Calculated properties

[r2SCAN] tetragonal K3Cr(O2)4 (space group I-42m): energy above hull = 220 meV/atom, cohesive energy = 3.67 eV/atom, density = 2.92 g/cm³ [experiment: density 2.89 g/cm³ (tetragonal)]